Simulation summary

Q: What does LAK on r²SCAN geometries give for an O atom (bonded to 2 In and 1 Ga; 2.75 Å from the defect) at interstitial H (charge -1; as H on metal; nearest metals Ga at 1.7 Å, In at 2.0 Å, In at 2.7 Å, Ga at 3.1 Å and Ga at 3.1 Å) in InGaZnO<sub>4</sub> quenched into the amorphous state at 270 K ps⁻¹ (remark: such values missed their lab check; a learned potential made the glass; usually not the lowest form at this charge)?
A: The nuclear quadrupole coupling constant C_Q of ¹⁷O is 4.58 MHz.